GGA-PBEsol run on Zn2GeHfO6 (R3, rhombohedral) finished: average volume per atom = 10.6 Å3/atom
GGA-PBEsol run on TaSbS5 (I4mm, tetragonal) finished: average volume per atom = 32.8 Å3/atom